First-principles data

revTPSS predicts that Sc$_{2}$RuIn (space group #123) (at p = 1 GPa) has an electronic DOS in a window of about ±0.2 eV centered on the Fermi energy of 0.350 states/eV per atom and a mean carrier speed at the Fermi energy of 5.853 10⁵ m/s.